Ga4 Mg1 Pt1 [No. 63] by r²SCAN => g(EF) 0.26 per eV per atom
La2InAlO6 [P21/c] by r²SCAN shifted to the HSE06 gap => energy at which direct absorption first reaches 1 per micrometre 5.97 eV, calculated optical absorption onset relative to Eg 0.25 eV, energy at which direct absorption first reaches 10 per micrometre 6.30 eV, 589 nm absorption coefficient due to k-conserving transitions 0.00 per μm, η_max of an ideal 0.5 μm thick solar cell (direct transitions only) 0.0 %
Sc2CuSi3 [Fmmm] by r²SCAN => CIELAB lightness L* 79, colour parameter a* 1, CIELAB yellow-blue coordinate b* 6, CIELAB chroma C* 6
Pd2Pt6Zn [P42/mnm] by r²SCAN => volume-normalised absorption cross-section of a small spherical particle in water over 400–700 nm 14 μm²/μm³, volume-normalised absorption cross-section of a small spherical particle in water over 700–1350 nm 2.4 μm²/μm³
Rh4 Sr3 Zn2 [No. 12] by r²SCAN => average QTAIM charge of Sr 1.31 e, average QTAIM charge of Rh -0.97 e, average QTAIM charge of Zn -0.02 e
Cl6 Li1 Na2 Sb1 [No. 146] by r²SCAN+rVV10 => Sb quadrupolar coupling constant CQ (absolute value) 0.968 MHz, Sb NQR frequency ν_NQR (highest line) 0.290 MHz
F6 Mo1 Sr1 [No. 12] by r²SCAN+U => theoretical density 3.04 g cm⁻³
Mg4 Rh1 Zn3 [No. 123] by r²SCAN => 450 nm reflectance 71 %, 550 nm reflectance 72 %, 633 nm reflectance 80 %, 650 nm reflectance 81 %